First-principles data

When Bi_Zr in Ba₃O₉PbZr₂ (space group P3̄m1) (substitution level 1/6) is calculated with GGA-PBEsol, the calculated largest energy gap near the Fermi level is 1.267 eV and the calculated occupied-unoccupied gap is 0.000 eV.

We ran r2SCAN meta-GGA on Pb substituting for Tl in Fr2TlRhF6 (space group Fm-3m) (1 in 4) and found that its calculated largest energy gap near the Fermi level is 1.179 eV and its calculated occupied-unoccupied gap is 0.000 eV.